OH⁻-induced Si–C bond scission in Si(CH3)2(OH)–CH3 (low-k OSG cluster model) in aqueous solution (3 further explicit waters, etchant at 1 mol/L, an alternative to the lowest path found, associative path) was studied in ωB97M-V/SMD//B3LYP-D4 (remark: this method missed its lab check), where its maximum Gibbs energy rise from the reactants or any minimum to a later transition state at 25 °C equals 146.9 kJ/mol.